In$_4$Ga$_2$P$_3$As$_3$ [Cm], +1.8% shear strain between [001] and [010] by r²SCAN+D3(BJ) → theoretical direct band gap 0.615 eV
ordered Ni$_2$Ge$_{0.5}$Si$_{0.5}$ [Pmn2$_1$] by GGA-PBEsol → theoretical band gap 0.00 eV
SrCaO2 [R-3m], at 6 GPa by HSE06@PBE → theoretical direct band gap 5.414 eV
pyrite-type CdS$_2$ [Pa$\bar{3}$] by LDA → ΔE$_f$ -0.46 eV atom⁻¹
indium gallium aluminum antimonide InGaAlSb$_3$ [P6$_3$mc] by PET-OMat-S (machine-learned potential) → bulk modulus B$_0$ 43 GPa
Al2Se2ClBr [Pmm2], +1.2% biaxial strain in the (001) plane by PBE+D3 → theoretical band gap 1.35 eV
Y3InN4 [Pm-3m] by GGA-PBE → average volume per atom 14.5 Å³ per atom
ordered Sc$_{0.875}$Al$_{0.125}$N [Cmmm] by LDA → average volume per atom 10.6 Å³ per atom